InS [R3m]
functional: r2SCAN + spin-orbit coupling
undoped carriers of each sign (900 K): 1.3e+16 per cm³